Computed values

crystal & space group & system & method & result \\
\hline
Y2InP & R-3m & neutral yttrium-on-indium antisite, 28 atoms per supercell & vdW-DF3-opt1 & density of states within about 0.4 eV of the Fermi energy 0.647 states/eV per atom \\
MnIr3 & P-6m2 & (11-20) surface, 8.0 Å film & MS1 & magnetic moment per atom 0.75 μB per atom \\